First-principles data

compound; symmetry; functional; energy of formation [eV per atom]
LaPd2Al2; I4/mmm, no. 139; r²SCAN; -0.9
CaNi2Pt3; P6/mmm, no. 191; r²SCAN; -0.5
L21 SmAg2In; -; r²SCAN; -0.4
Fr4HfPo4; I-42m, no. 121; r2SCAN+rVV10; -1.0
Tl3CePm2S6; C2/m; r2SCAN+rVV10; -1.7
MgTcF6; P-31c; r²SCAN; -3.0
Y4GeSbSe2; P2/m, no. 10; r2SCAN+rVV10; -1.7
Sr4Ca8Mg; C2/m, no. 12; r²SCAN; 0.0
FeNi4Zn5; P4/mmm, no. 123; r²SCAN; -0.2
Y2NiCu3Ga4; P-4m2; r²SCAN; -0.5
Zn3MnFe8O16; P-4m2, no. 115; r2SCAN+U; -1.7
Ca2MgAu4Zn3; P-4m2; r²SCAN; -0.6
AcIrF7; P21, no. 4; r²SCAN; -2.9
Mo3Rh5; Cmmm, no. 65; r²SCAN; -0.2
NaSr2IrO6; P21/c, no. 14; r²SCAN; -2.0
Tl3Sr2PaSe6; C2/m, no. 12; r2SCAN+rVV10; -1.5
LiSr2LaTe4; P2/m, no. 10; r2SCAN+rVV10; -1.8
ZnIn6Ga3; P21/c, no. 14; r²SCAN; 0.0
(NH4)2CuCl4·2H2O; P42/mnm, no. 136; r2SCAN+rVV10; -0.8
Hf3ZrPd12; P4/mmm; r²SCAN; -0.9
La2Pd2Au; P4/mbm, no. 127; r²SCAN; -0.9
RbFe2Br8; C2/m, no. 12; r2SCAN+U+rVV10; -0.8
RuSbTe; Pmn21, no. 31; r²SCAN; -0.3
KBaAsS4; P21/m, no. 11; r2SCAN+rVV10; -1.2
ScPd6Sn2; C2/m; r²SCAN; -0.7
MgPtAuZn; F-43m, no. 216; r²SCAN; -0.6
Y4PtZn3; P4/mmm, no. 123; r²SCAN; -0.6
Ce2ThSi6; P6/mmm, no. 191; r²SCAN; -0.7
ordered Zr0.5Ti1.5Ni; C2/m, no. 12; r²SCAN; -0.2
BaCu2AlS4; I222, no. 23; r²SCAN; -1.1
Sc8RhGa3; P63mc, no. 186; r²SCAN; -0.6
Hf5ZrFe6; Cmmm, no. 65; r²SCAN; -0.1